With ωB97M-V//ωB97X-D3(BJ), we obtain for the homogeneous gas-phase silylation step CuCl + Si2H6 → Cu(SiH3) + SiH3Cl an Eckart transmission coefficient for the highest-energy transition state at 100 °C of 1, an Eckart transmission coefficient for the highest-energy transition state at 200 °C of 1, an Eckart transmission coefficient for the highest-energy transition state at 300 °C of 1 and an Eckart transmission coefficient for the highest-energy transition state at 400 °C of 1. Calculations on Pt at the Si position (PtSi) in orthorhombic ZrSi2 (Cmcm, orthorhombic) (the 4c Si site whose nearest neighbor is Si at 2.39 Å) with r²SCAN + defect scattering theory (remark: not checked against measurements; may not be converged with the cell's size) yield a direction-averaged residual resistivity per atomic percent in the dilute limit of 36.0 μΩ cm per at.%, an a-axis residual resistivity per atomic percent in the dilute limit of 28.8 μΩ cm per at.%, a b-axis residual resistivity per atomic percent in the dilute limit of 58.6 μΩ cm per at.% and a Δρ_0,c per at.% in the dilute limit of 20.6 μΩ cm per at.%. Calculations on one He atom on free-standing monolayer h-BN with a six-atom hole (one ring) whose 6 rim atoms each carry one H (in its physisorption well) with r²SCAN+rVV10 yield a maximum displacement of the membrane atoms of 0.14 angstrom and a total magnetic moment μ_tot (spin contribution) of 0.00 μB. Calculations on the etch step *AsH + HF(g) → F (on 1 Ga) + *AsH-H (HF splitting its H-F bond) on GaAs(110), with one OH on each top Ga and one H on each top As (1.35 nm² cell) with ωB97M-V//r²SCAN+rVV10 (remark: not checked against measurements; a higher saddle may lie on the way; the surface is metastable, as it has a lower form) yield an activation barrier relative to the adsorbed state of 1.67 eV, an energy of the transition state relative to the isolated reactants of 0.87 eV and an E_a,rev of 0.81 eV. With DFT (r2SCAN), we obtain for cleavage through a sheet of Ga on Al sites in the (10-10) plane of AlN (P63mc) (wurtzite structure, 1.62 Ga per nm² or 1 per 4 primitive cells of the plane, neutral cell, cut between atomic planes 1.79 Å apart, with Al and N outermost on both sides) a rigid decohesion energy at an opening of 0.25 Å of 0.574 J m-2, a rigid decohesion energy at an opening of 0.45 Å of 1.413 J m-2, a rigid decohesion energy at an opening of 0.65 Å of 2.279 J m-2, a rigid decohesion energy at an opening of 0.9 Å of 3.236 J m-2, a rigid decohesion energy at an opening of 1.4 Å of 4.559 J m-2 and a rigid decohesion energy at an opening of 2.2 Å of 5.471 J m-2. Calculations on a Ga atom (neighbours O at 1.91, 1.94, 1.99, 2.00, 2.01 and 2.33 Å; nearest metal Ga at 2.82 Å) in amorphous mixed oxide of indium, gallium and zinc in the atomic proportions 1:4:1 (defect-free, quenched sample 1) with r²SCAN ΔSCF (remark: not checked against measurements; a learned potential made the glass) yield a Ga 2p core-level shift (CLS) from the mean Ga binding energy in the pristine film of -0.27 eV. With DFT (r2SCAN), we obtain for a Ga atom (with a share of the trapped electrons; neighbours O at 1.85, 1.93 and 1.94 Å; nearest metal In at 2.71 Å; 1.51 Å from the defect) at an O vacancy (charge 0; the missing O was bonded to 1 In and 2 Ga; nearest metals Ga at 1.5 Å, In at 1.9 Å, Ga at 2.4 Å, Ga at 2.7 Å and Ga at 3.5 Å) in amorphous In-Ga mixed oxide with a molar In-to-Ga ratio of 3:1 (remark: not checked against measurements; a learned potential made the glass; with the core hole its sign may differ) an initial-state Ga 1s core-level binding energy shift relative to the Ga average in the defect-free film of -0.04 eV and a Ga 1s BE shift (initial state only, same atom, defective minus pristine) of 0.33 eV. With PBEsol + Boltzmann transport with a constant mean free path, we obtain for beta-brass (CuZn) (Pm-3m, cubic) (r2SCAN structure) (remark: not checked against measurements) an orbital contribution to the transverse MR ratio (3-axis avg., B·λ = 100 T·nm) of 0.74 %, an orbital contribution to the transverse MR ratio (3-axis avg., B·λ = 1000 T·nm) of 14 %, a longitudinal orbital magnetoresistance Δρ/ρ at Bℓ = 100 T nm, averaged over three axes of 0.12 % and a longitudinal orbital magnetoresistance Δρ/ρ at Bℓ = 1000 T nm, averaged over three axes of 5.5 %. Calculations on gaseous AlMe2(OAc) (name: (acetato)dimethylaluminium) with ωB97M-V//ωB97X-D3(BJ) (remark: not checked against measurements; the ion is at best metastable) yield an EA_ad of -0.32 eV and a vertical detachment energy of the anion of 1.20 eV. With ωB97X-D3(BJ), we obtain for gaseous WH3⁺ (quintet, rearranged, cation of: tungsten trihydride) (remark: a ground state's spin is unsure) a harm. freq. (mode 1/6, ascending) of 361 cm⁻¹, a harm. freq. (mode 2/6, ascending) of 362 cm⁻¹, a harm. freq. (mode 3/6, ascending) of 1041 cm⁻¹, a harm. freq. (mode 4/6, ascending) of 1508 cm⁻¹, a harm. freq. (mode 5/6, ascending) of 2088 cm⁻¹ and a harm. freq. (mode 6/6, ascending) of 3528 cm⁻¹. Calculations on the reaction TiCpCl3* + Al(CH3)3* → Al(CH3)3Cl* + TiCpCl2* on Al-terminated γ-TiAl(110) with optB88-vdW//rev-vdW-DF2 (remark: the same calculation in rev-vdW-DF2 missed its lab check; only an estimate, as no saddle converged) yield an E_a relative to separately adsorbed reactants of 0.30 eV. Calculations on EtOH adsorbed on bare β-Ga2O3(010) (coverage 0.73 per nm², intact) with r²SCAN+rVV10 (remark: the surface is metastable, as it has a lower form) yield a Q_Bader(adsorbate), net of 0.05 e and a vacuum level shift ΔE_vac due to adsorption of -0.63 eV. Calculations on an In atom (bonded to 5 O; to 6 O without the defect; 3.98 Å from the defect) at an O vacancy holding one H (charge -1; as H on metal; the missing O was bonded to 1 In and 3 Ga; nearest metals In at 2.0 Å, Ga at 2.1 Å, Ga at 2.2 Å, Ga at 2.4 Å and Ga at 3.2 Å) in amorphous In-Ga mixed oxide with a molar In-to-Ga ratio of 1:2 with LAK on r²SCAN geometries (remark: such values missed their lab check, which had only other elements; a learned potential made the glass; metals trap two of the electrons, and in HSE06 such forms are almost never as stable as charge +1) yield a quadrupole coupling constant C_Q of ¹¹⁵In of -258 MHz. Calculations on Li diffusion by exchange with a vacancy in cubic Ir (Fm-3m, cubic) (on Ir's site, paired with a vacancy of Ir) with RPBE on r²SCAN geometries (remark: not checked against measurements) yield a migration barrier in all three dimensions of 2.24 eV, a peak energy of the highest impurity–vacancy exchange step, measured from the most strongly bound impurity–vacancy pair of 0.67 eV and a binding energy of the solute–vacancy pair (positive values mean binding) of -0.08 eV. Calculations on polar orthorhombic (Pca21) Hf0.25Zr0.75O2 with Gd on 12.5% of the cation sites and compensating vacancies on 3.12% of the O sites (stress-free, one quasi-random Zr21Hf7Gd4O62 cell) with r²SCAN+rVV10 (remark: the polar phase is strongly distorted; a more distorted form of the stress-free polar phase is lower) yield an effective coordination number of Gd of 7.1, an average bond distance of Gd to its bonded neighbors of 2.328 angstrom, an effective coordination number of Zr of 6.4, an average bond distance of Zr to its bonded neighbors of 2.139 angstrom, an effective coordination number of Hf of 6.6 and an average bond distance of Hf to its bonded neighbors of 2.131 angstrom. Calculations on the surface reaction HCOOH* + Cl* ⟶ HCOO* + HCl* on the Mo(111) slab with harmonic transition-state theory on optB88-vdW//rev-vdW-DF2 (remark: the same calculation in rev-vdW-DF2 missed its lab check on barriers; freeing the products takes more than this barrier; no saddle, and the path may rise further; a reactant or product has no intact minimum) yield a log10 of the forward rate constant in s⁻¹ at 200 °C, per site at unit coverages of 1.2, a log10 of the forward rate constant in s⁻¹ at 300 °C, per site at unit coverages of 3.2 and a log10 of the forward rate constant in s⁻¹ at 400 °C, per site at unit coverages of 4.5. Calculations on an O atom (neighbours Ga at 1.89 Å (which has 4 O), Zn at 1.99 Å (4 O), Ga at 2.10 Å (4 O), In at 2.25 Å (5 O); 2.25 Å from the defect) at an O vacancy (charge +1; the missing O was bonded to 1 In, 1 Ga and 2 Zn; nearest metals Ga at 1.8 Å, Zn at 2.0 Å, In at 2.3 Å, Zn at 2.6 Å and Ga at 3.5 Å) in reduced-density amorphous InGaZnO4 (ρ = 5.53 g cm⁻³) with LAK on r²SCAN geometries (remark: not checked against measurements; a learned potential made the glass; this form is never the stable one in HSE06) yield a ¹⁷O isotropic hyperfine coupling constant of -70.7 MHz, a ¹⁷O hyperfine tensor eigenvalue closest to zero of -62.4 MHz, an intermediate-magnitude principal component of the oxygen-17 hyperfine interaction of -62.7 MHz and a ¹⁷O hyperfine coupling A_zz (largest-magnitude principal value) of -87.0 MHz. Calculations on the gas-phase oxidative addition Ir(acac)(cod) + HI → IrH(acac)(cod)I (acac: acetylacetonate, cod: 1,5-cyclooctadiene) with transition-state theory with Eckart tunneling on ωB97M-V//ωB97X-D3(BJ) (remark: this method missed its lab check on rates; overstated, as the saddle lies below the reactants; may be far slower at low pressure) yield a log10 rate constant (cm3 molecule-1 s-1, 100 °C, high-P limit) of -13.4, a log10 rate constant (cm3 molecule-1 s-1, 200 °C, high-P limit) of -13.6, a log10 rate constant (cm3 molecule-1 s-1, 300 °C, high-P limit) of -13.7 and a log10 rate constant (cm3 molecule-1 s-1, 400 °C, high-P limit) of -13.8. Calculations on Cu self-diffusion along the coincidence interface of Cu(111) with N-terminated wurtzite AlN(000-1) (matched at 13:9 surface cells, rotated by 13.9°, AlN strained by -2.2% and -2.2%) with DFT (r2SCAN) (remark: this method missed its lab check; an idealized interface) yield a Cu vacancy formation energy of 0.42 eV and a formation energy of the Cu self-interstitial atom (SIA) of 0.03 eV. Calculations on MoCl2 adsorbed on Si-terminated hexagonal MoSi2(10-11) with optB88-vdW//rev-vdW-DF2 (remark: the same calculation in rev-vdW-DF2 missed its lab check; a bond is so stretched that an adsorbate may be little more than its pieces; some starts fell apart, so it may be short-lived) yield an E_form (ref. Mo(s), HCl(g), H2(g)) of -2.12 eV. With HSE06 on r²SCAN+rVV10 geometries, we obtain for Hf0.75Zr0.25O2 (Pbcn, SG 60) (stress-free, one quasi-random Hf24Zr8O64 cell) a computed E_g of 6.36 eV. Calculations on HfI4/Cu(111), clean surface (coverage 1.14 per nm², intact) with r²SCAN+rVV10 yield a Q_Bader(adsorbate), net of -0.05 e and a change in work function on adsorption (ΔΦ) of -0.54 eV. Calculations on rhombohedral LiTaO3 (R3c, rhombohedral) (LiNbO3-type structure, in compression along [10-10], other stresses relaxed) with DFT (r2SCAN) yield a stiffness of the softest long-wavelength acoustic mode at 12% compressive strain of 40.8 GPa and a stiffness of the softest long-wavelength acoustic mode at 16% compressive strain of 16.4 GPa. Calculations on Cl substituting for O in an orthorhombic Hf0.5Zr0.5O2 stack between TiN(111) electrodes with 5.6 nm⁻² excess O (7.3 Å from the electrode's outer plane at interface 1, in the orthorhombic Hf0.5Zr0.5O2, at a site bonded to 2 Hf + 1 Zr, 6.3×10¹³ per cm²) with DFT (r2SCAN) (remark: one site in one model; the oxide holds a little charge at the Fermi level) yield a charge state q(E_F = E_F,electrode) of -1 e.